Computed values

rhombohedral niobium vanadium carbide Nb<sub>2</sub>V<sub>2</sub>C<sub>3</sub> (R3m), tantalum replacing niobium (6-fold site), 1/8 substitution by mBEEF (remark: doubtful: it includes the strain energy of another functional's geometry) -> ΔE<sub>sub</sub> -0.03 eV
rhombohedral Y<sub>4</sub>AuCu<sub>2</sub>Zn intermetallic (R-3m), cadmium replacing gold, 1/4 substitution by PBEsol -> ΔE<sub>sub</sub> 1.23 eV
ScHfZr6 (Amm2), Ti substituting for Hf, 1 in 4 by PBEsol -> ΔE<sub>sub</sub> 0.21 eV
Mo5Ge3C (P63/mcm), Re substituting for Mo (8-fold site), 1 in 20 by r2SCAN -> ΔE<sub>sub</sub> 0.68 eV
benitoite-type BaSi<sub>4</sub>O<sub>9</sub>, antimony replacing silicon (6-fold site), 1/8 substitution by PBEsol -> ΔE<sub>sub</sub> 5.49 eV
tetragonal Zr<sub>2</sub>InAl intermetallic (I4/mmm), iron replacing aluminum, 1/8 substitution by PBEsol -> ΔE<sub>sub</sub> 1.25 eV
orthorhombic scandium gallium germanide Sc<sub>4</sub>Ga<sub>3</sub>Ge (Pmm2), lithium replacing gallium (site 1 of 3), 1/12 substitution by HSE06 -> ΔE<sub>sub</sub> 2.10 eV
hexagonal scandium telluride ScTe (P6<sub>3</sub>/mmc), bromine replacing tellurium (site 2 of 2), 1/16 substitution by r2SCAN+D3(BJ) -> ΔE<sub>sub</sub> 0.76 eV